Formula & Space group & Functional & Electronic density of states near the Fermi level (within about 0.4 eV) [states/eV per atom] & Highest Γ-point phonon frequency of the simulation cell [cm-1] & Mixing enthalpy with respect to I$\bar{4}$m2 BaMgGa$_{3}$ and I$\bar{4}$m2 BaCdGa$_{3}$ [meV/atom] \\
\hline
Ba$_{2}$MgCdGa$_{6}$ & C222, orthorhombic & HSE06 & 0.285 & 236.4 & 0.270 \\